[r2SCAN+rVV10] C2MoSiTi2 (P3m1, trigonal), neutral Mo-on-Ti antisite defect (site 3 of 4), relative to the pure elements, supercell of 48 atoms: formation energy = 1.74 eV
[PBEsol] Mg4La2RhAg (Amm2): N(E) within ~0.4 eV of EF = 0.614 states/eV per atom
[r2SCAN] Mo2Ta (P-3m1, trigonal), W-on-Mo substitution (next to 2 Mo and 6 Ta), 1/24 substitution: substitution energy E_sub = 0.14 eV
[r2SCAN+D3(BJ)-ATM] beta-BaF6Zr, (110) facet, 9.5 Å thick layer: electron affinity = 1.88 eV
[r2SCAN] chalcopyrite AlCuTe2, Ni-on-Cu substitution, 1/8 substitution: net spin magnetisation per cell = 1 μB
[HSE06] GaIn3SSe3, Pb-on-Ga substitution in a sheet, 1/4 substitution: vacuum work function = 5.11 eV
[LDA] AlB4N5 (Imm2), neutral Al vacancy, 50-atom cell: net spin magnetisation per cell = 1 μB, highest spin moment of any atom = 0.415 μB
[r2SCAN] Al5Ga2GeSb8 (C2, monoclinic), pair arrangement: intermediate: cell length a = 8.758 Å, b lattice parameter = 24.68 Å, cell length c = 8.779 Å, minimum distance between the two germanium atoms = 6.207 Å
[r2SCAN] W3Al8, (100) film, about 13 Å thick ({320} on the underlying tetragonal axes), with Co for the outermost Al (remark: doubtful: the cell isn't fully relaxed): net magnetization = 0.12 μB/atom
[HSE06] AuCuSn3 (P-1, triclinic), (010) facet, 13.8 Å thick layer: vacuum work function = 4.30 eV
[r2SCAN] CaPb2Te3 (P-3m1), (11-20) surface, 11.3 Å film: electron affinity = 3.57 eV
[r2SCAN+D3(BJ)-ATM] HfZr2C3 (I4/mmm): N(E) within ~0.4 eV of EF = 0.131 states/eV per atom